Formula; Space group; Case; Theory; Remark; Result
C6N6O3; No. 4; at 6 GPa; HISS; -; calculated energy gap 3.8 eV
Cd2TiO4; No. 95; -; MACE-MPA-0 (machine-learned potential); without LO-TO splitting; maximum zone-center phonon frequency (no LO-TO splitting) 646 cm⁻¹